Calculated properties

When tetragonal HfTi2Pt4As4 (I-42m) is calculated with DFT (PBEsol), the formation enthalpy is -0.73 eV/atom.

We ran HSE06 hybrid DFT on trigonal Ba3NbSn2O9 (P-3m1) and found that its volume per atom is 14.5 Å³/atom.

We ran rev-vdW-DF2 on LaY2Sn (P4/mmm) and found that its calculated band gap E_g is 0.00 eV.

We ran DFT (PBEsol) on trigonal Rh2Ga2Sn (P-3m1) and found that its single-crystal elastic constant C33 is 269.5 GPa, its single-crystal elastic constant C44 is 21.14 GPa, its Voigt-Reuss-Hill Poisson ratio ν_VRH is 0.374, its longitudinal sound speed in the polycrystalline material is 4.551 km s⁻¹, its aggregate shear-wave velocity V_S is 2.043 km s⁻¹ and its θ_D from the mean sound velocity is 267.9 K.

When orthorhombic CaIr2B2 (Fddd) (lattice parameters set to SrIr2B2 values) is calculated with DFT (PBEsol), the calculated band gap E_g is 0.00 eV.

We ran WC on cubic Rb3TeH (Pm-3m) and found that its calculated band gap E_g is 2.52 eV.

We ran HSEsol on cubic NbNi2 (Fd-3m) and found that its volume per atom is 12.3 Å³/atom.

We ran DFT-LDA on tetragonal AgScGeS4 (I-4) (lattice parameters set to AgAlGeS4 values) (remark: without LO-TO splitting) and found that its top zone-centre optical mode is 405 cm⁻¹.

We ran DFT (PBEsol) on cubic VAg3 (Pm-3m) (lattice parameters set to VPd3 values) and found that its total magnetic moment per atom is 0.84 μ_B/atom.

When tetragonal HfTi4MoN6 (P4/mmm) is calculated with r2SCAN meta-GGA, the theoretical density is 7.607 g/cc, the average nearest-neighbor distance is 2.097 angstrom, the unit cell dimension a is 3.051 angstrom, the cell parameter along the c axis is 12.90 angstrom and the mean distance between the molybdenum site and the 6 closest atoms is 2.156 angstrom.

We ran r2SCAN meta-GGA on monoclinic Ba3SrZn2Bi2Sb2 (Pm) and found that its D(E) averaged from about 0.2 eV below to about 0.2 eV above E_F is 0.055 states/eV per atom.

We ran r2SCAN-L on RuGe (P6/mmm) (on the lattice of FeGe) and found that its D(E) averaged from about 0.2 eV below to about 0.2 eV above E_F is 0.985 states/eV per atom, its spin polarization near E_F is -21.54 % and its maximum local spin moment is 0.474 Bohr magnetons.

We ran vdW-DF on tetragonal MgYSn2 (P4/mmm) (remark: without LO-TO splitting) and found that its top zone-centre optical mode is 195 cm⁻¹.

We ran DFT (PBEsol) on rhombohedral K2AlTlI6 (R3) (remark: doubtful) and found that its hole effective mass (harmonic mean over directions) is 1.308 m₀.

We ran GW (G₀W₀@r2SCAN) on trigonal Ca2Zn4S5Se (P3m1) and found that its calculated minimum direct energy gap is 2.769 eV.

We ran DFT (PBEsol) on tetragonal ordered InSb0.5As0.5 (I-42d) (remark: without LO-TO splitting) and found that its top zone-centre optical mode is 211 cm⁻¹.

We ran r2SCAN meta-GGA on FeB-type TiSi (Pnma) and found that its volume per atom is 14.7 Å³/atom.

We ran DFT (PBEsol) on cubic Cs2SrCdCl6 (Fm-3m) (ε_biax = +1.6% in the (110) plane, all other strains zero) (remark: without LO-TO splitting) and found that its top zone-centre optical mode is 268 cm⁻¹.

When cubic BaPdTe (F-43m) is calculated with rVV10, the lowest ω_opt(Γ) (< 0 if imaginary) is 43.59 cm⁻¹.

We ran DFT (PBEsol) on K2HgSiSSe3 (Cm) (remark: doubtful) and found that its hole effective mass (harmonic mean over directions) is 1.004 m₀.

When trigonal HgSnSe (P3m1) is calculated with DFT (PBEsol), the formation enthalpy is -0.24 eV/atom.

When cubic KBaSb (F-43m) is calculated with r2SCAN meta-GGA, the calculated band gap E_g is 1.58 eV.

When monoclinic Li3Cr2MoO6 (C2/m) is calculated with r2SCAN meta-GGA (remark: doubtful), the Mo–neighbour distance averaged over the 6 closest atoms is 2.110 angstrom and the Cr–neighbour distance averaged over the 6 closest atoms is 2.002 angstrom.

We ran MGGAC on tetragonal germanium disulfide (I-42d) (-1.2% (110) biaxial strain) and found that its calculated minimum direct energy gap is 3.766 eV.